Computed values

crystal	symmetry	case	functional	result
CaY₃	No. 187	-	DFT-HSE06	DOS within ~0.2 eV of E_F 1.132 states/eV per atom; average band velocity magnitude at E_F 1.676 10⁵ m/s
NbV₄Zr	No. 216	[111] axis strained uniaxially by +0.5%	DFT-PBEsol	DOS within ~0.2 eV of E_F 1.719 states/eV per atom; energy relative to the unstrained structure 0.056 meV atom⁻¹; applied uniaxial stress (σ > 0 for tension) 0.204 GPa